Simulation summary

compound & symmetry & case & functional & remark & result & observed \\
\hline
PdNi & R-3m & - & MEAM (force field) & - & volume 13 Å³/atom & - \\
wurtzite GaAs & P6_3mc & (10-10) surface plane, 10.6 Å film & PBE & - & surface energy 0.5 J/m2 & GaAs (F-43m): surface energy 0.73 J/m² (single crystal, (110) face, indentation bend fracture) \\
CuO & P4_2/mmc & (101) surface plane, 7.7 Å film & PBEsol & - & calculated band gap 0.0 eV & - \\
SnGePI & Pmn2_1 & two-dimensional crystal, 1 layer & LDA & - & electron affinity 4.4 eV & - \\
Ta2Nb4C3 & Cm & - & LDA & - & lattice constant a 11.18 Å; lattice constant b 3.086 Å; lattice constant c 7.261 Å & - \\
MoReS2Te2 & Imm2 & neutral sulfur on the molybdenum site, 24-atom cell & PBEsol & - & density of states within about 0.4 eV of the Fermi level 0.401 states/eV per atom & - \\
ordered Sc0.5Ga0.5N & R-3m & (10-10) surface plane, 5.4 Å film & PBE & doubtful: the cells may differ in a second way, such as a distortion that only some of them made, so their differences needn't come from the stated change & ionization energy 3.6 eV & - \\
Ta3Nb2C5 & Immm & - & PBE & - & density of states within about 0.2 eV of the Fermi level 0.330 states/eV per atom & - \\
L10 AuCu & P4/mmm & (110) surface, 12.0 Å film & PBEsol & - & work function 5.0 eV & - \\
RhPt & R-3m & (10-10) surface plane, 3.9 Å film & r2SCAN & - & surface energy 2.2 J/m2 & - \\
orthorhombic PbO & - & - & PBE0@PBE & - & calculated band gap 3.7 eV & band gap 2.8 eV (massicot (β), approximate value) \\
Ni3Al4 & C2/m & (001) surface plane, 9.1 Å film & SevenNet-l3i5 (machine-learned potential) & - & surface energy 1.5 J/m2 & - \\
ThN & - & (001) slab, about 13 Å thick, with Hf for the outermost Th & PBEsol & doubtful & work function 2.8 eV & - \\
InGa2Al3N6 & P3m1 & substitutional cadmium on the gallium site (site 2 of 2), 1 in 6 & SCAN & doubtful: it includes the strain energy of another functional's geometry & substitution energy 3.8 eV & - \\
VTiCN & R3m & - & r2SCAN & - & density of states within about 0.4 eV of the Fermi level 0.424 states/eV per atom & - \\
θ-Al2O3 & C2/m & (001) surface plane, 16.5 Å film & PBE & - & ionization energy 6.5 eV & - \\
Ge5Si & P3m1 & (11-20) surface, 8.1 Å film, hydrogen-capped & BLYP & doubtful: it includes the strain energy of another functional's geometry & surface energy relative to the bulk and H2 molecules 0.238 J/m² & - \\
TlBiSeTe & R3m & (11-20) surface plane, 6.5 Å film & HSEsol & doubtful: the step to a band edge, which was taken from another method's bands, may not hold here & calculated smallest direct gap 0.507 eV & - \\
TiIrSi2 & Pmc2_1 & (010) surface plane, 13.9 Å film & PBEsol & - & calculated band gap 0.0 eV & - \\
Heusler TiCo2Sn & - & (110) surface plane, 8.5 Å film & LDA & doubtful: it includes the strain energy of another functional's geometry & surface energy 1.8 J/m2 & - \\
WGe & P213 & (001) surface, 7.5 Å film & r2SCAN & - & surface energy 1.8 J/m2 & - \\
TiB & Pnma & (001) surface, 4.5 Å film & PBEsol & - & mean distance to the nearest neighbour 1.959 Å; distance between the film's outermost nuclei 3.308 Å; shortest distance between two atoms 1.748 Å & - \\
ordered Sn0.1Ge0.7Si0.2 & Cm & neutral germanium on the silicon site (next to 3 Ge and 1 Sn), 40-atom cell & SCAN & - & density of states within about 0.4 eV of the Fermi level 0.046 states/eV per atom & - \\
Al6AgAu & P4/mmm & - & EAM (force field) & - & energy of mixing from Al3Ag and Al3Au in the Pm-3m structure -2.598 meV/atom & - \\